Crystal	Symmetry	Functional	Remark	Lowest zone-center optical phonon frequency (negative if imaginary) [cm^-1]
trigonal Ru4S3OCl4	P3m1, No. 156	r2SCAN+rVV10	doubtful	40.77